Compound, Space group, System, Method, Remark, Result
OH-terminated α-cristobalite SiO2(101) with 4.9 OH nm⁻² as single silanols, -, "reaction O-WF5* + H2S → O-WF4(SH)* + HF (co-reactant's ligand exchange; following O-H* + WF6 → O-WF5* + HF; the grafted W is bonded to one O of the surface), slab area 1.63 nm² per cell", r²SCAN+rVV10, this method missed its lab check on barriers; a higher saddle may lie on the way, activation energy from the adsorbed state 0.95 eV; ΔETS (vs. separated reactants) 0.53 eV; reverse activation energy relative to the adsorbed products 0.39 eV; overall energy barrier including desorption (largest rise from any state to a subsequent one) 1.09 eV
ferroelectric orthorhombic hafnium dioxide, -, "hydrogen at an interstitial site adjacent to substitutional tantalum on the hafnium site, charge 0, C1 symmetry, local vibrational mode: the 3rd highest of 3", r²SCAN, -, fraction of the mode's kinetic energy localized on the defect's H atom 0.94; squared amplitude of the normalised mass-weighted eigenvector on one O atom at a distance of 2.21 Å from the defect H 0.02
gallium(III) nitride (GaN), -, "substitutional manganese on the gallium site adjacent to substitutional beryllium on the gallium site, charge state +1, Cs symmetry", HSE06 at r²SCAN's lattice, -, ⟨d(Be–N)⟩ over 3 N neighbors of the defect Be 1.736 Å
"Ir(111), with a quarter layer of O in fcc hollows (2×2)", -, "surface Ir atom (bonded to H and 9 Ir; 1.2 Å below the adsorbate-free surface's top heavy atom) beside reacted AlH3(NMe3) (split into C3H11AlN (on Ir and O) and H (on Ir)), coverage 0.98 per nm²", RPBE ΔSCF on r²SCAN+rVV10 geometries, "its lab check passed, but had no case like this; other products may be lower", Ir 4f7/2 core-level binding energy relative to EF (calibrated against one experimental peak) 60.44 eV; Ir 4f7/2 CLS relative to the substrate component -0.36 eV
"aqueous cleavage of the Si-H bond of SiH-H on an edge of a ten-atom cage cut from silicon and capped with H, as on a (100) face (a cluster model of silicon) by water (helped by NH3)", -, "3 extra explicit H2O, [etchant] = 1 M, associative pathway", B3LYP-D4/C-PCM, this method missed its lab check, Gibbs free energy at 25 °C of the upper point relative to the lower point (points taken from the ωB97M-V barrier) 105.0 kJ mol⁻¹
hexagonal ruthenium metal (Ru), No. 194, "C-S pair (interstitial C and S on Ru's site), supercell: 96 sites, separation: 2.45 Å, shared host neighbors: none, Ru neighbors of C: 5", r²SCAN, "not checked against measurements; the interaction reaches far, so further shells and periodic images may matter", pair binding energy (positive when binding is favorable) 0.510 eV
gas-phase abstraction reaction of Ti(CH3)Cl3 with SiCl3 to give Ti(CH3)Cl2 and SiCl4, -, -, transition-state theory with Eckart tunneling on ωB97M-V//ωB97X-D3(BJ), not checked against measurements, log10(k∞/k_coll) at 100 °C -6.9; log10(k∞/k_coll) at 200 °C -6.8; log10(k∞/k_coll) at 300 °C -6.7; log10(k∞/k_coll) at 400 °C -6.6
a shorted capacitor of polar (Pca21) HfO2 (111) between Ru(0001) electrodes, -, "6 cation planes thick, hcp Ru strained to fit the film, abrupt single-domain model, polarization counted from cubic fluorite, with 1/2 O removed and 1/2 F added for each outermost cation at its top interface", PBEsol on r²SCAN+rVV10 geometries, "not checked against measurements; such voltages were far off in lab checks, mostly with the wrong sign", "built-in potential Vbi (n-type Schottky barrier at the top electrode minus that at the bottom, at D = 0) -0.15 V"
aluminium nitride (AlN), -, "substitutional titanium on the aluminum site adjacent to substitutional silicon on the aluminum site, charge -1, spin 3/2, about C1 symmetry, nucleus: Ti with 4 N at 2.07 to 2.24 Å, part of the defect and with the most spin", PBEsol on HSE06 geometries, "transition-metal guests' couplings missed their lab check; the orbital term is left out, and may be large", "axial component of the ⁴⁷Ti hyperfine tensor, (A∥ − a_iso)/2 -1.54 MHz"